Simulation summary

1. clean (001) face of TiSi2 in the C54 structure, Cl atom (in CH3Cl2Si; bonded to Si, and to Ti of the surface; one of 2 alike) of reacted SiMeCl3 (split into CH3Cl2Si (on Si and Ti) and Cl (on Ti)), at a coverage of 0.64/nm²: r²SCAN+rVV10 (remark: the thin slab distorts; the surface is metastable, as it has a lower form; other products may be lower) length of the Cl–Si bond 2.18 Å, d(Cl–Ti_surf) 2.61 Å, vertical position with respect to the top non-H surface atom prior to adsorption 2.6 Å
2. bare W(110), Cl atom (bonded to Si) of intact adsorbed SiCl4, coverage 0.88 per nm²: r²SCAN+rVV10 (remark: at best metastable, as a reacted form is lower) length of the Cl–Si bond 2.02 Å, vertical position with respect to the top non-H surface atom prior to adsorption 5.5 Å
3. Ru(0001), with a full layer of H in fcc hollows, Cl atom (bonded to Si; one of 2 alike) of intact adsorbed SiCl2, coverage 0.99 per nm²: r²SCAN+rVV10 (remark: a bond of the surface opens) length of the Cl–Si bond 2.07 Å, vertical position with respect to the top non-H surface atom prior to adsorption 3.5 Å
4. clean (0001) surface of β-Si3N4, Cl atom (in Cl4Si2; bonded to Si) of reacted Si2Cl6 (split into Cl4Si2 (on N and Si) and 2 × Cl (on Si)), at a coverage of 0.67/nm²: r²SCAN+rVV10 (remark: the surface is metastable, as it has a lower form; other products may be lower) length of the Cl–Si bond 2.05 Å, vertical position with respect to the top non-H surface atom prior to adsorption 3.2 Å
5. Si, substitutional Se dopant paired with Cl at an interstitial site, Cs geometry, charge q = 0: HSE06 at r²SCAN's lattice d(Cl–Si) at the defect (64-atom host supercell, 1 k-point) 2.066 Å
6. bare Pd(111), Cl atom (in Cl2Si; bonded to Si; one of 2 alike) of reacted SiH2Cl2 (split into Cl2Si (on Pd) and 2 × H (on Pd)), coverage 0.95 per nm²: r²SCAN+rVV10 (remark: other products may be lower) length of the Cl–Si bond 2.06 Å, vertical position with respect to the top non-H surface atom prior to adsorption 3.3 Å